First-principles data

Compound	Space group	Case	Theory	Remark	Result
Sc4In3N7	R3m	uniaxially strained by -3% along [0001]	r2SCAN+SOC	-	calculated E_g 1.27 eV
GaBPSb	I2_12_12_1	-	r2SCAN+SOC	doubtful: the gap is so narrow that the bands may be inverted	directionally averaged hole effective mass (harmonic mean) 0.188 m_e
InGaAl2N4	R3m	-3.6% biaxial strain in the (0001) plane, other dimensions held	DFT (PBEsol)	-	energy relative to the unstrained structure 45.81 meV/atom; ⟨σ_∥⟩ (tension positive) -18.02 GPa
Hf2N2O	I4/mmm	-	PET-MAD-S 1.6 (machine-learned potential)	-	mean atomic volume 17.4 A^3/atom